* C3H3BrN2 (P21/c, monoclinic): r²SCAN+rVV10 electron DOS effective mass 4.0 m_0, Nc at 300 K 2e+20 cm⁻³, energy separation between the two lowest conduction bands 0.03 eV, hole mass 11 m_0, density-of-states mass md* for holes 12 m_0, effective density of states in the valence band at 300 K 1.1e+21 cm⁻³
* HoCd (Pm-3m): r2SCAN meta-GGA interband part of Im ε(ω) at a photon energy of 3 eV 11, interband part of Im ε(ω) at a photon energy of 5 eV 3.8
* MgGaAl4 (Cmmm): r2SCAN meta-GGA Ga 4s partial density of states at the Fermi level per eV per Ga atom 0.092, Ga 4p partial density of states at the Fermi level per eV per Ga atom 0.34, Al 3p partial density of states at the Fermi level per eV per Al atom 0.26
* Au2S (Cmcm, orthorhombic): r2SCAN meta-GGA convex hull distance ΔE_hull 78 meV atom⁻¹, atomization energy per atom 3.30 eV/atom, calculated density 9.88 g/cm3, formation enthalpy with spin-orbit coupling -0.014 eV/atom; vs experimental value: Au2S (cubic, Pn-3m): density = 11 g/cm³ (298 K)
* SrSc2Ni3 (P4/mmm, tetragonal): r2SCAN meta-GGA number of 3d electrons per scandium atom in filled states 2.0, band center ε_3d − EF of occupied Sc states -2.05 eV, number of 3d electrons per nickel atom in filled states 9.0, band center ε_3d − EF of occupied Ni states -1.75 eV
* Na2CeMnCl8 (P2/m): r²SCAN+U+rVV10 mean-field estimate of the ordering temperature 13 K, Curie–Weiss temperature 13 K, magnon bandwidth 2.7 meV, spin stiffness D 4.3 meV Å², exchange stiffness A 0.03 pJ/m
* V4Ru5Ga (P4/mmm): r2SCAN meta-GGA V 3d partial density of states at the Fermi level per eV per V atom 1.33, Ru 4d partial density of states at the Fermi level per eV per Ru atom 0.48, Ga 4s partial density of states at the Fermi level per eV per Ga atom 0.011, Ga 4p partial density of states at the Fermi level per eV per Ga atom 0.062
* NaLaNb2O7 (I-4m2, tetragonal): r2SCAN meta-GGA Nb–O nearest-neighbor distance 1.78 angstrom, Na–O nearest-neighbor distance 2.33 angstrom, La–O nearest-neighbor distance 2.67 angstrom
* CsRbSnSe2S (C2/m, monoclinic): r²SCAN+rVV10 absolute value of the nuclear quadrupole coupling constant of sulfur 21.5 MHz, max. NQR freq. (S) 11.1 MHz
* FeZrBr7 (Pc): r²SCAN+U+rVV10 Vzz(Fe) -4.81 ×10²¹ V/m², ηQ(Fe) 0.90, Vzz(Zr) 4.47 ×10²¹ V/m², ηQ(Zr) 0.50, absolute value of the nuclear quadrupole coupling constant of zirconium 19.0 MHz, max. NQR freq. (Zr) 5.47 MHz
* C11H24BrNO2 (P-1): r²SCAN+rVV10 avg. Bader charge (C) 0.24 e, avg. Bader charge (H) 0.06 e, avg. Bader charge (O) -1.22 e, avg. Bader charge (N) -1.02 e, avg. Bader charge (Br) -0.73 e
* Hf2Ti3In3 (Immm): r2SCAN meta-GGA shear modulus μ 54.2 GPa, E 138 GPa, lateral contraction ratio ν 0.27, calculated density 8.76 g/cm3, K 102 GPa, elastic anisotropy (universal index) 1.1
* BiCrPaO5 (C2/c, monoclinic): HSE06 hybrid DFT magnitude of the largest Cr magnetic moment within atomic spheres 2.92 Bohr magnetons
* Rb6OBr4 (R-3c, rhombohedral): r²SCAN+rVV10 calculated min. direct gap 1.98 eV
* CaNiAl6 (P4/mmm, tetragonal): r2SCAN meta-GGA ΔHf -0.33 eV/atom
* K3Ag2PuBr9 (C2/m): r²SCAN+U mean atomic volume 33.4 Å3/atom